{"compound": "N on O's site near the interface of SiO2 on Si(001)", "system": "5.5 Å into the amorphous SiO2 from interface 2, at a site bonded to 2 Si", "method": "HISS", "remark": "one site in one model; the same calculation in HSE06 missed its lab check", "trap energy ET − EV for the 0/-1 transition, referenced to the Si valence band [eV]": 0.37}